Simulation summary

r2SCAN with half a core hole gives an O atom (neighbours Zn at 1.91 Å (which has 4 O), Zn at 1.97 Å (3 O), In at 2.04 Å (4 O); 2.39 Å from the defect) at an O vacancy (charge 0; the missing O was bonded to 2 In and 2 Zn; nearest metals Zn at 1.6 Å, Zn at 1.8 Å, In at 1.8 Å, In at 2.5 Å and Zn at 3.7 Å) in a-InGaZnO (In:Ga:Zn = 3:1:1) (spectral broadening 1 eV, measured ZnO peak used as the energy calibration standard) (remark: such values missed their lab check; a learned potential made the glass) a rising-edge energy at 0.25 Mb in the O K-edge absorption spectrum of 530.41 eV, an E$_{centroid}$ (O K-edge XAS, 528–548 eV) of 538.43 eV, an energy position of peak 1 of 4 in the O K-edge X-ray absorption near-edge structure of 531.7 eV, a hν at the 2nd of 4 O K-edge absorption maxima of 534.1 eV, a photon energy at the 3rd of 4 O K-edge absorption maxima of 536.8 eV and a photon energy of the 4th of 4 absorption maxima at the oxygen K edge of 540.4 eV. PBEsol on r2SCAN geometries gives interstitial Mg in HfB2 (P6/mmm) (remark: not checked against measurements; may not be converged with the cell's size; it pushes an atom of B off its site) an E$_{sol}$(Mg) vs. bulk Mg of 11.39 eV. ωB97M-V/C-PCM//B3LYP-D4 gives the aqueous oxidation of the Si-H bond of SiH-H on an edge of a ten-atom cage cut from silicon and capped with H, as on a (100) face (a cluster model of silicon) by H2SO5 (3 further explicit waters, etchant at 1 mol/L, its parts already together, one-step oxidation) (remark: this method missed its lab check; B3LYP-D4 and ωB97M-V disagree, so the saddle may be misplaced; probably too high, as this functional overestimates saddles with a long O-O bond) an activation free energy at 25 °C (largest rise from the reactants or any earlier minimum) of 152.1 kJ/mol and a common logarithm of the transition-state theory (TST) rate per bond per second with 1 molar pre-associated etchant at 25 °C of -13.9. binary-encounter-Bethe (BEB) theory on G0W0 levels//ωB97X-D3(BJ) gives gaseous In(iPr)2 (name: diisopropylindium) (remark: not checked against measurements) an electron energy at the peak of the ionisation cross section of 70 eV. r2SCAN + harmonic transition-state theory gives a near-interface O vacancy in interface model 2 of GeO$_{2}$ on Ge(001) (1.5 Å into the Ge from interface 1, total charge 0, reaction: Ge-Ge + H2 → Ge-H + H-Ge) (remark: one path at one site in one model; the products have a lower arrangement; only H's modes are counted; no tunnelling; not checked against measurements) a k$_{r}$,H/k$_{r}$,D at 125 °C of 2.3 and a k$_{r}$,H/k$_{r}$,D at 400 °C of 1.8. r2SCAN+rVV10 gives one Cl atom on free-standing monolayer h-BN with a Stone-Wales defect (the relaxed defect's two sides differ, and one is called the upper, at the transition state for passing through) (remark: bonds of the sheet break open; new bonds form within the sheet; the guest pulls one of the sheet's atoms from its place; the atom heals the defect) a total m$_{spin}$ of 1 Bohr magnetons. PBEsol on HSE06 geometries gives the carbon–nitrogen complex (C$_{N}$–N$_{O}$) in disilicon dinitride oxide (Cmc2$_{1}$) (charge +1, spin 1/2, about C1 symmetry, nucleus: Si with 1 O at 1.64 Å, 2 N at 1.70 to 1.71 Å and 1 C at 2.02 Å, 3.15 Å from the atom with the most spin) (remark: the isotropic part lacks core polarization) an isotropic HFCC of ²⁹Si of -72.1 MHz and a ²⁹Si dipolar hyperfine coupling T (A∥ = a$_{iso}$ + 2T) of -9.13 MHz. PBEsol on rescaled r2SCAN geometries predicts that cleavage on the (0001) plane of AlN (P63mc) (wurtzite structure, cut between atomic planes 1.90 Å apart, with Al outermost on one side and N on the other) (remark: not checked against measurements; may depend on the slab's thickness) has a relaxed work of separation W$_{sep}$ in the 1×1 surface cell (both surfaces combined) of 7.20 J m⁻² and a rigid W$_{sep}$ (both faces together, unrelaxed) of 7.70 J m⁻². PBEsol (partly with r2SCAN force constants) + T-matrix and Boltzmann transport gives a chromium dopant on a tin site (Cr$_{Sn}$) in rutile tin(IV) oxide (P4$_{2}$/mnm) (neutral charge state, spin moment 2 μ$_{B}$, defect density 1×10²⁰ cm⁻³, within the RTA at 300 K) (remark: the same calculation in r2SCAN missed its lab check; leaves out scattering by the defect's spin or reorientation; sensitive to a small gap between the defect's levels) a phonon frequency f_50 at 50% of the accumulated κ$_{ph}$ of 2.7 THz and a Λ$_{ph}$ at 50% cumulative κ$_{ph}$ of 63 nm. harmonic transition-state theory on rev-vdW-DF2 gives the reaction RuH2(PF3)4* → RuH(PF3)4* + H* on Al-terminated RuAl(100) precovered with 2.5 CH3 per nm² (1.61 nm² cell) (remark: this method missed its lab check on clean surfaces' barriers; an adsorbed state may be short-lived; only an estimate, as no saddle converged; may be too fast, as any rise to the separated fragments isn't counted) a log10(k$_{f}$/s⁻¹) at 200 °C of 12.3, a log10(k$_{f}$/s⁻¹) at 300 °C of 12.4 and a log10(k$_{f}$/s⁻¹) at 400 °C of 12.4. DLPNO-CCSD(T)/CBS//B3LYP-D4 plus ωB97M-V/SMD solvation gives the aqueous cleavage of the Si-N bond of Si(NH$_{2}$)(OH)$_{2}$-NH$_{2}$ (a cluster model of silicon nitride) by the HO$_{2}$⁻ anion with its O-O bond intact (etchant conc. 1 M, 3 added explicit waters, 2nd alternate to the lowest path located, associative type) (remark: this method missed its lab check; ωB97M-V's Si-N barriers are far below those from measured etch rates) an activation free energy at 25 °C (largest rise from the reactants or any earlier minimum) of 54.7 kJ/mol. optB86b-vdW on r2SCAN geometries gives a molybdenum interstitial defect (Mo$_{i}$) in titanium carbosilicide (P6$_{3}$/mmc) (remark: not checked against measurements) an E$_{sol}$(Mo) vs. bulk Mo of 2.30 eV. DD-PBE0 on HSE06 geometries predicts that the lithium–vacancy complex (Li$_{Ga}$–V$_{N}$) in wurtzite gallium mononitride (P6$_{3}$mc) (charge 0, spin 1/2, about Cs symmetry, nucleus: Ga with 3 N at 1.89 to 1.90 Å, 3.47 Å from the atom with the most spin) (remark: this charge is never the stable one) has a ⁶⁹Ga quadrupole coupling constant of 84.2 MHz and a net unpaired spin inside the atomic Voronoi polyhedron of 0.154 electrons. r2SCAN molecular dynamics predicts that one impact of a neutral 50 eV Ar atom on fluorinated monoclinic HfO$_{2}$(-111) with 18.3 × 10¹⁴ F atoms/cm² (normal incidence, aimed 0.1 Å from the highest Hf atom, on a line passing 0.54 Å from an F 1.8 Å above the top and 0.10 Å from an Hf at the top, slab at 0 K, at the moment of greatest force on the projectile) (remark: the total energy wasn't well conserved; one trajectory, not a mean) has an E$_{kin}$,proj of 23.25 eV. r2SCAN molecular dynamics predicts that the recoil ejection of Si from the surface of rearranged amorphous SiO$_{2}$ with OH (kick along the outward normal to the Si atom and not to its ligands, which has 4 Si-O bonds to the surface or its ligands and lies 2.57 Å below the highest atom, 1.45 nm² cell at 0 K, one trajectory after a recoil of 29.8 eV, the departing fragment being the kicked atoms with any ligands that hung on them, less any that have broken away) (remark: a learned potential made the glass) has an out-of-plane kinetic energy of the departing fragment at 5.92 fs of 15.80 eV, an out-of-plane kinetic energy of the departing fragment at 12.6 fs of 13.61 eV, an out-of-plane kinetic energy of the departing fragment at 19.4 fs of 10.97 eV, an out-of-plane kinetic energy of the departing fragment at 27.54 fs of 8.73 eV, an out-of-plane kinetic energy of the departing fragment at 35.98 fs of 7.17 eV and an out-of-plane kinetic energy of the departing fragment at 45.77 fs of 6.06 eV. r2SCAN+rVV10 gives the removal of one surface atom as NF3(g) on clean ZrN(100) surface after uptake of 14.3 F atoms/nm² (0.84 nm² surface cell) (remark: not checked against measurements; a rebuilt layer, which a real surface needn't reach; an upper bound; the slab may be too thin) an energy cost of removal at the easiest site found, with any ligands abstracted from the surface of 13.35 eV. PBEsol on HSE06 geometries gives the chlorine–gallium complex (Cl$_{O}$–Ga$_{Zr}$) in monoclinic zirconium(IV) oxide (charge +1, spin 1/2, on the O site with 3 Zr at a mean 2.09 Å, about C1 symmetry, nucleus: Zr with 7 O at 2.05 to 2.30 Å, 2.05 Å from the atom with the most spin) (remark: this charge is never the stable one) a ⁹¹Zr quadrupole coupling constant C$_{Q}$ of 44.0 MHz and a net unpaired spin inside the atomic Voronoi polyhedron of -0.015 electrons. DFT-r2SCAN predicts that an O atom (bonded to 3 In; 2.97 Å from the defect) at an O vacancy holding one H (charge +1; as H on metal; the missing O was bonded to 3 In; nearest metals In at 2.2 Å, In at 2.5 Å, In at 2.6 Å, In at 2.8 Å and Ga at 3.0 Å) in amorphous In-Ga oxide (In:Ga = 3:1) (remark: such values missed their lab check; a learned potential made the glass) has a C_Q(¹⁷O) of 4.98 MHz and a η (EFG) of 0.33. LAK ΔSCF on r2SCAN geometries predicts that a Zn atom (with a share of the trapped electrons; neighbours O at 1.95, 2.00 and 2.27 Å; nearest metal Ga at 2.35 Å; 2.57 Å from the defect) at interstitial H (charge -1; as a hydroxyl; nearest metals Zn at 2.6 Å, In at 2.7 Å, Ga at 3.4 Å, Ga at 3.5 Å and Zn at 3.6 Å) in InGaZnO$_{4}$ in a low-density amorphous state at 5.24 g/cm³ (remark: not checked against measurements; a learned potential made the glass; metals trap two of the electrons, and in HSE06 such forms are almost never as stable as charge +1; includes a lasting rearrangement of the glass; without the cell's charged background, about 0.2 eV higher per unit of positive charge) has a ΔBE(Zn 2p) relative to the Zn mean in the defect-free film of 0.30 eV. DFT-r2SCAN predicts that niobium(III) nitride (Fm-3m) (under [211] uniaxial tensile stress) (remark: in r2SCAN the structure is unstable, or nearly so, even before it's strained) has a stored elastic energy at 15% elongation of 132.1 meV/atom, a stored elastic energy at 17.5% elongation of 173.8 meV/atom, a stored elastic energy at 20% elongation of 221.9 meV/atom, a stored elastic energy at 22.5% elongation of 274.7 meV/atom, a stored elastic energy at 25% elongation of 329.7 meV/atom and a stored elastic energy at 26.2% elongation of 357.0 meV/atom. r2SCAN+rVV10 gives wurtzite-structure ZnO containing 25 at.% sodium and 25 at.% indium relative to total cations (unstressed single-domain crystal, disorder represented by a single Zn$_{24}$Na$_{12}$In$_{12}$O$_{48}$ quasirandom cell) (remark: not checked against measurements) an elastic constant C$_{11}$ of 135 GPa, an elastic constant C$_{12}$ of 94 GPa, an elastic constant C$_{13}$ of 87 GPa, an elastic constant C$_{33}$ of 88 GPa and an elastic constant C$_{44}$ of 35 GPa. harmonic transition-state theory on RPBE//rev-vdW-DF2 gives the reaction HCHO* → HCO* + H* on Ru(0001) precovered with 5.9 Cl per nm² (1.02 nm² cell) (remark: any barrier to entering the layer is left out) a log10 γ (reaction probability per gas-phase collision with the surface, no blocking by the layer, 300 °C) of -5.4. DFT-r2SCAN predicts that a regular silicon-silicon bond near the interface of SiO$_{2}$ with (001) silicon (structural model 2) (1.9 Å into the Si from interface 1, total charge 0, reaction: Si-Si + HF → Si-F + H-Si) (remark: one path at one site in one model; an end point may not be fully relaxed; not checked against measurements) has a reverse barrier of 2.38 eV. RPBE gives Ti/Al(100), single adatom at a close-packed step (remark: the same calculation in r2SCAN+rVV10 missed its lab check on barriers; the adatom is metastable, as it's lower once it enters or rearranges the surface; it may sink or react before it hops) an activation energy for adatom hopping on the upper terrace of 0.160 eV, a hop barrier for an adatom attached at the step's foot, moving along the step of 0.223 eV, an interlayer hopping barrier E$_{a}$, upper step edge → lower terrace of 1.322 eV, a Schwoebel barrier for hopping over the step edge (descent saddle less terrace saddle) of 1.059 eV, an activation energy for step descent via the exchange mechanism, starting at the upper edge of 0.101 eV and an Ehrlich-Schwoebel (ES) barrier, exchange mechanism, as descent saddle minus terrace saddle of -0.162 eV.